First-principles data

formula; symmetry; case; functional; remark; result
[Nb(C6H6O7)(OH)3](aq); -; "distorted octahedral, singlet, ligand bound by 1 alcohol O and 2 carboxyl O, protonated at carboxyl O ×2; ligand, in any protonation state: citrate"; ωB97M-V/SMD//B3LYP-D4 with no outer waters; -; "IAO charge on Nb 1.91 e; intrinsic atomic orbital charge on the citrate ligand -0.96 e; IAO group charge averaged over the hydroxide ligands -0.32 e; highest IAO charge on any H atom 0.442 e"
an S vacancy near the interface of amorphous HfO2 on monolayer MoS2; -; 1.5 Å into the monolayer MoS2 from interface 1, total charge 0, reaction: the S vacancy + H2 → 2 H on its cations; r2SCAN+rVV10; "one path at one site in one model; a lower spin state wasn't relaxed; only H's modes are counted; not checked against measurements"; "zero-point energy contribution to the forward reaction barrier for hydrogen (¹H) 0.007 eV; zero-point energy contribution to the forward reaction barrier for deuterium 0.005 eV; zero-point vibrational energy correction to the reverse activation barrier, ordinary hydrogen (¹H) -0.019 eV; ZPE(transition state) − ZPE(final state) for deuterium -0.013 eV; reaction ZPE change, products minus reactants, with ¹H 0.026 eV; zero-point energy contribution to ΔE of reaction, with deuterium 0.018 eV"
amorphous multicomponent oxide with In, Ga and Zn cations in a mole ratio of 1:2:1; -; "Ga atom (neighbours O at 1.83, 1.86 and 1.87 Å; nearest metal Zn at 2.91 Å; 1.9 Å from the defect) with the most spin in its sphere at an O vacancy (charge +1; the missing O was bonded to 2 Ga and 1 Zn; nearest metals Zn at 1.8 Å, Ga at 1.9 Å, Ga at 2.3 Å, Ga at 2.9 Å and Ga at 3.6 Å)"; LAK on r2SCAN geometries; "not checked against measurements; a learned potential made the glass; the isotropic part lacks core polarization; this form is never the stable one in HSE06"; "a_iso for ⁶⁹Ga 1966 MHz; ⁶⁹Ga hyperfine tensor eigenvalue closest to zero 1891 MHz; ⁶⁹Ga hyperfine coupling Ayy (intermediate-magnitude principal value) 1893 MHz; principal ⁶⁹Ga HFCC (largest in magnitude) 2112 MHz"
otherwise unpassivated Al0.25Ga0.75N(10-10) surface; -; reaction H* + H* → H2(g) (recombinative desorption) at two bonded surface atoms (Ga-H and N-H), 1.29 nm² surface cell; RPBE//r2SCAN+rVV10; "not checked against measurements; one random arrangement of the alloy"; "reaction energy to the separated products 1.61 eV; energy change of reaction up to the adsorbed products 1.65 eV; desorption energy of the gaseous product -0.04 eV"
amorphous InGaZnO4 of low density (5.24 g/cm³); -; Zn atom (bonded to 4 O at 1.86 to 2.39 Å), defect-free, quenched sample 1; HSE06 on r2SCAN geometries; "such values missed their lab check; a learned potential made the glass"; ⁶⁷Zn NQCC (C_Q) 41.9 MHz
1.56 at.% Ga-substituted Si (Fd-3m, impurity density 7.7×10²⁰ cm⁻³); -; periodic charge-neutral doping, pristine r2SCAN lattice constants, SOC not included; r2SCAN meta-GGA; the same calculation in HSE06 missed its lab check; "hole optical mass from rigid-band filling of the pure host to the same carrier concentration 0.365 m_0; rigid-band unscreened plasma energy of the pristine host at equal hole density 1.71 eV"
one Ti atom on free-standing monolayer h-BN with a four-atom hole (one B and its three neighbours); -; where it lands; r2SCAN+rVV10; -; "net Bader charge of Ti 1.12 e; Hirshfeld-partitioned spin magnetization on Ti 1.75 Bohr magnetons; spin moment of the whole cell (N↑ − N↓) 2 Bohr magnetons; shortest Ti-B distance 2.35 Å"
F-loss channel forming SiF(OSiH3)⁻ in DEA to gaseous SiF2(OSiH3); -; -; PBE0-D3(BJ)//ωB97X-D3(BJ); not checked against measurements; thermochemical threshold Eth(0 K) 4.19 eV
the Al vacancy on Al/Cu-terminated D513 Cu2Al3(10-10); -; ideal cut, lowest-energy termination; r2SCAN meta-GGA; "this method missed its lab check on pure metals' adatoms; its lowest form is Cu vacancy plus Cu on Al's site; a lower form of the defect may exist; this ideal face wouldn't be stable in equilibrium"; "diffusion barrier Em along [010] 1.26 eV; Q∥ (E_f + Em) for diffusion parallel to [010], stoichiometric crystal at 300 °C 1.68 eV; hopping barrier along [010] measured from the deepest metastable state on the hop path 0.67 eV; migration barrier across [010] 2.04 eV; Q⊥ (E_f + Em) for diffusion perpendicular to [010], stoichiometric crystal at 300 °C 2.46 eV; migration energy perpendicular to [010] referenced to the lowest metastable state on the path 1.45 eV"
Pd on W's site in free-standing monolayer 2H-WS2; -; -; rev-vdW-DF2; "an unsure charge correction; such values missed their lab check"; "(2-/-) defect level above the top of the valence band 2.42 eV; (2-/-) defect level below the bottom of the conduction band -0.55 eV; absolute (-1/-2) transition level (vacuum level = 0) -3.51 eV"
gas-phase reaction InH2(NHMe) → InH3 + HN=CH2; -; -; PBE0-D3(BJ); -; "absolute value of the TS imaginary frequency 708 cm-1; TS C-H bond distance (cleaving bond) 1.720 Å; TS In-N bond distance (cleaving bond) 2.297 Å; transition-state In-H bond length (bond being formed) 1.880 Å"
CH4 adsorbed on Al-terminated Al3Ti(110); -; -; optB88-vdW//rev-vdW-DF2; the same calculation in rev-vdW-DF2 missed its lab check on binding energies; "harmonic-oscillator adsorption free energy at 10 Pa, 200 °C 0.65 eV; harmonic-oscillator adsorption free energy at 10 Pa, 300 °C 0.80 eV; harmonic-oscillator adsorption free energy at 10 Pa, 400 °C 0.95 eV"
polar o-phase (Pca21) ZrO2 (111) film with 5 layers of metal ions and vacuum on both sides; -; polarization along c, 1 F⁻ adsorbed on the positive surface and 1 H⁺ on the negative surface per 46 Å² cell; PBEsol on r2SCAN+rVV10 geometries; "not checked against measurements; sensitive to the arrangement of H"; vacuum level offset ΔE_vac (positive polar face minus negative polar face) 1.08 eV
Al2O3; -; recoiling O atom, corundum structure, PKA coordinated by 4 Al, 190-atom supercell, T = 0 K, recoil direction about 3° from [-1010] and 48° from the direction to a bonded neighbor, impact parameter 0.1 Å with the O atom 2.5 Å ahead, single trajectory at a PKA energy of 22.6 eV; r2SCAN molecular dynamics; -; distance of the primary knock-on atom (PKA) from its initial position at 313.73 fs 2.31 Å
a-TiO2 with an OH site density of 4.1 sites/nm²; -; reaction O-H* + RuO4 → O-RuO3(OH)*, 1.46 nm² slab cell, gas phase at 10 Pa; transition-state theory on r2SCAN+rVV10; "this method missed its lab check on sticking probabilities; one patch of a glass that a learned potential made; the product can fall back, so it assumes a further step that takes 1 s"; "log10 of the net turnover frequency in s⁻¹ at 150 °C, neglecting competing reactions -15.3; log10 of the net turnover frequency in s⁻¹ at 250 °C, neglecting competing reactions -15.0; log10 of the net turnover frequency in s⁻¹ at 350 °C, neglecting competing reactions -14.8; log10 of the net turnover frequency in s⁻¹ at 450 °C, neglecting competing reactions -14.6"
rutile phase of TiO2; -; (111)-oriented film, pseudomorphic on WO2, C2/c symmetry, axes of the ideal rutile cell with a ≤ b; PBEsol on r2SCAN+rVV10 geometries; this method missed its lab check; "optical dielectric constant along the a axis 6.30; bb component of the electronic dielectric tensor 6.30; c-axis electronic dielectric constant 8.12"
diamond-cubic Ge; Fd-3m, #227; Ge vacancy (VGe), at the measured lattice, charge -1, spin 1/2, about Cs symmetry, nucleus: Ge with 4 Ge at 2.45 to 2.47 Å, 4.21 Å from the atom with the most spin; HSE06 hybrid DFT; "probably depends on the cell's size; sensitive to the k-mesh"; "atomic spin population (Voronoi partitioning) 0.036 electrons; s contribution to the site's PAW-sphere spin magnetisation 0.003 electrons; spin-up minus spin-down p occupation in the atom's PAW sphere 0.019 electrons; d-projected spin magnetization within the atom's PAW sphere 0.001 electrons"
pristine Co(0001); -; ordered monolayer of the sulfonic acid C4H10O3S (R-SO3H → RSO3* + ½ H2, R = butyl), areal density 3.17 nm⁻², 1-molecule supercell; BEEF-vdW on rev-vdW-DF2 geometries; "not checked against measurements; uncertain by about 0.2 μB"; Δμ_spin of the ferromagnetic slab (coated − uncoated) 0.0 μB per molecule
La + Tl system (two neutral atoms in free space); -; lowest-energy state found, zero impact parameter, as a function of c.m. collision energy; scalar-relativistic ωB97M-V; "not checked against measurements; lacks spin-orbit coupling, which matters here"; "apsis of the collision at 1 eV 2.364 Å; apsis of the collision at 3 eV 2.187 Å; apsis of the collision at 10 eV 1.924 Å; apsis of the collision at 30 eV 1.638 Å; apsis of the collision at 100 eV 1.313 Å"
bare Ru(0001) surface; -; "tricarbonyl(trimethylenemethane)ruthenium adsorbed on a full inhibitor layer of trichloro(propyl)silane (bound by Si(nPr)Cl3 → SiC3H7Cl* + 2 Cl*; 1.3 per nm²), less one molecule per cell,, 1.57 nm² supercell"; transition-state theory on rev-vdW-DF2//r2SCAN+rVV10; "not checked against measurements; with estimated vibrations"; "Arrhenius E_des for intact molecular desorption at 250 °C 3.27 eV; log10 k_des (k_des in s⁻¹) for desorption of the intact molecule at 150 °C -20.7; log10 k_des (k_des in s⁻¹) for desorption of the intact molecule at 250 °C -13.3; log10 k_des (k_des in s⁻¹) for desorption of the intact molecule at 350 °C -8.2"
hcp Re; P63/mmc; (11-20) top surface, current in that plane and perpendicular to [0001], single crystal with fully diffuse surfaces; PBEsol + a Boltzmann size-effect model; "not checked against measurements; the lattice has imaginary phonons at 295 K in one or more functionals"; "square-wire resistivity at 295 K and 5 nm linewidth 29.1 μΩ-cm; square-wire resistivity at 295 K and 10 nm linewidth 21.4 μΩ-cm; square-wire resistivity at 295 K and 20 nm linewidth 17.6 μΩ-cm"
monoclinic HfO2; P21/c; Be on Hf's site, net spin 1 μB at charge -1 and 0 μB at charge -2; DD-r2SCAN; "it has rearranged away from the named sites; one charge is never the lowest (negative U)"; "ΔQ (-1/-2) 3.22 amu^½ Å; largest atomic displacement between the -1 and -2 charge states 0.19 Å"
B19 MoIr; -; r2SCAN-optimized geometry with lattice parameters b < a < c; r2SCAN + spin-orbit coupling; -; ⟨vF⟩ 6.24 ×10⁵ m/s
surface reaction CH3CH2CH2* → CH3CH2CH* + H* on the Al-terminated γ-TiAl(110) surface; -; -; harmonic transition-state theory on optB88-vdW//rev-vdW-DF2; the same calculation in rev-vdW-DF2 missed its lab check on barriers; "log10 of the forward rate constant in s⁻¹ at 200 °C 5.2; log10 of the forward rate constant in s⁻¹ at 300 °C 6.4; log10 of the forward rate constant in s⁻¹ at 400 °C 7.3; log10 of the site-normalized backward rate constant in s⁻¹ at unit coverages, 300 °C 2.2"
CaF2; Fm-3m; As on F's site; r2SCAN meta-GGA; -; "number of unpaired spins in charge state +4 0.0; number of unpaired spins in charge state +3 1; number of unpaired spins in charge state +2 0.0; number of unpaired spins in charge state +1 1; number of unpaired spins in charge state 0 0.0; number of unpaired spins in charge state -1 1"
the gas-phase dissociative ionization e⁻ + EtCHO → C2H5 + HCO⁺ + 2 e⁻; -; parent molecule: propanal; ωB97M-V//ωB97X-D3(BJ); -; thermochemical threshold Eth(0 K) 11.74 eV
argutite (GeO2); -; N atom occupying an O lattice site (NO), charge state 0, 1 unpaired electron, defect density 1e20 cm⁻³, isotropic average; HSE06 (partly with r2SCAN force constants) + T-matrix and Boltzmann transport; "the same calculation in r2SCAN missed its lab check; leaves out scattering by the defect's spin or reorientation"; "LTC at room temperature with the defect modelled solely by its mass difference ΔM 52.4 W/m·K; phonon thermal conductivity at room temperature with defect-induced force-constant changes but no mass difference 51.3 W/m·K"
bcc Mo Σ17 (1 -5 5)/(-7 -1 1) asymmetric grain boundary (61.9°) with interstitial C; -; position 7 in the MLIP stability order of 64 sites (most stable = 1), coverage of 0.71 solute atoms per nm²; RPBE; not checked against measurements; segregation energy vs. lowest-energy bulk site in Mo (E_seg < 0: bound) -1.38 eV
the gas-phase reaction Rh(allyl)(CO)2 → Rh(CO)2 + allyl; -; -; a collision-limit estimate on ωB97M-V//PBE0-D3(BJ); not checked against measurements; "upper-limit estimate of log10(k∞ / s⁻¹) at T = 200 °C -15.4; upper-limit estimate of log10(k∞ / s⁻¹) at T = 300 °C -9.2; upper-limit estimate of log10(k∞ / s⁻¹) at T = 400 °C -4.8"
Mn atom adsorbed on free-standing defective graphene with a tetravacancy, one C and its first-neighbour shell being absent; -; as adsorbed; r2SCAN+rVV10; -; "net Bader charge of Mn 1.22 e; Hirshfeld-partitioned spin magnetization on Mn 3.68 Bohr magnetons; spin moment of the whole cell (N↑ − N↓) 3 Bohr magnetons; shortest Mn-C distance 1.89 Å"
I-atom loss on electron ionization of gaseous MoCl2I (products: MoCl2⁺ + I + 2 e⁻); -; -; ωB97M-V//ωB97X-D3(BJ); not checked against measurements; thermochemical threshold Eth(0 K) 11.19 eV
the reactant complex of the gas-phase oxidative addition RhCl(PF3)2 + SiH2Cl2 → Rh(SiH2Cl)Cl2(PF3)2; -; singlet; ωB97X-D3(BJ); -; "ΔS(298 K, 1 bar) relative to separated reactants -174.1 J/(mol K); r(Cl–Si) for the extra bond linking the two reactants 2.94 Å; Cl-Si Mayer bond order (extra bond between the reactants) 0.18; Hirshfeld charge of the first reactant fragment -0.09 e"